Computed values

Within SCAN, a P-for-Ru substitution (P$_\text{Ru}$) in RuO$_2$ in P4$_2$/mnm, tetragonal (P doping level: 25%) is found to have an average DOS within approximately ±0.4 eV of the Fermi level of 0.320 states/eV per atom.
Within DFT-LDA, Sc2Pd3Au4 in C2/m is found to have an average DOS within approximately ±0.4 eV of the Fermi level of 0.456 states/eV per atom.
Pd$_2$NiF$_8$ in C2/m, monoclinic was studied in SOGGA (remark: not the ground state), where its average DOS within approximately ±0.4 eV of the Fermi level equals 0.492 states/eV per atom, its spin polarization around the Fermi energy equals -36.21 % and its maximum local spin moment equals 1.592 μ_B.
Within r2SCAN meta-GGA, a neutral Si monovacancy (V$_\text{Si}$) (site 1 of 2) in W$_2$TiSi$_2$C$_5$ in P3m1, trigonal (40-site supercell) is found to have an average DOS within approximately ±0.4 eV of the Fermi level of 0.363 states/eV per atom.